PET-OMat-S (machine-learned potential) gives Ti3CuRh2 [P4/mmm] a cell volume per atom of 15 Å3/atom.